Computed values

r²SCAN predicts that Ta2Mo5 (space group I4/mmm) (remark: without LO-TO splitting) has a highest optical phonon frequency at Γ of 270 cm⁻¹.
rVV10 predicts that HfSn3SSe7 (space group P3m1) has a computed energy band gap of 0.35 eV.
HSE12s gives thallium mononitrate (space group R3m) a computed Eg^dir of 5.342 eV.
SCAN+rVV10 predicts that ordered PbS0.5SeTe0.5 (space group P3m1) has a computed energy band gap of 0.00 eV.
mBJ predicts that ScZnAlO4 (space group R3m) has a mh* (harmonic average over directions) of 2.052 mₑ.
LDA (VWN) predicts that FeRuRhGe (space group F-43m) has a net magnetic moment μ of 1.02 μB/atom.
r²SCAN predicts that AuBSe2 (space group I-42d) has a calculated density of 7.995 g/cm^3, a mean nearest-neighbor separation of 2.222 Å, an a of 5.641 Å, a c-axis lattice parameter of 9.548 Å and an average distance from the Au site to its 4 nearest neighbors of 2.600 Å.
vdW-DF2 gives vanadium disilicide (space group Fddd) (biaxial ε∥ = -1.5%, (100) plane) a lowest optical-branch frequency at the BZ center (negative for an imaginary mode) of 184.8 cm⁻¹.
r²SCAN predicts that carborundum (space group P3m1) (ε_[11-20] = -3%, uniaxial) has a lowest optical-branch frequency at the BZ center (negative for an imaginary mode) of 169.0 cm⁻¹.
HSE06 gives Hf3Rh6Zn2Ga (space group Immm) a density of states N(E) averaged over approximately EF ± 0.4 eV of 0.331 states/eV per atom and an E_mix (ref. HfRh2Zn and HfRh2Ga, both Fm-3m) of -5.612 meV/atom.
HSE06 predicts that Ta4CN3 (space group Pmm2) (remark: doubtful: it includes the strain energy of another functional's geometry) has a formation energy from the elements of -1.05 eV atom⁻¹.
r²SCAN gives MgAu2SnTe4 (space group I-4) (remark: without LO-TO splitting) a highest optical phonon frequency at Γ of 244 cm⁻¹.
r²SCAN predicts that SrLi2S2 (space group P-3m1) has a conduction-band effective mass of 0.65 mₑ.
PBEsol predicts that Ta4Nb7Mo (space group I4/mmm) has a bulk modulus B of 198 GPa.
LDA predicts that YTi2AlC (space group P4/mmm) has a density of states N(E) averaged over approximately EF ± 0.4 eV of 0.712 states/eV per atom, a highest Γ-point phonon frequency of the simulation cell of 641.4 cm⁻¹, an arithmetic mean of the Voigt and Reuss shear moduli of 90.69 GPa, an E_Hill of 221.4 GPa, a Voigt-Reuss-Hill Poisson ratio ν_VRH of 0.221 and a polycrystalline P-wave velocity of 7.495 km/s.
LDA gives MgGaAlSe2Te2 (space group P1) a conduction-band effective mass of 0.17 mₑ.